DFT results

r2SCAN gives AgGeSiP3 [Cm] a ΔHf of -0.08 eV per atom. r2SCAN gives Hf11Au6N6 [Pmmn] a ΔHf of -1.27 eV per atom. HSEsol gives ZrTa2O7 [Cm] a ΔHf of -3.17 eV per atom. HSE06+D3 predicts that GeSi8C9 [P3m1] has a ΔHf of -0.27 eV per atom.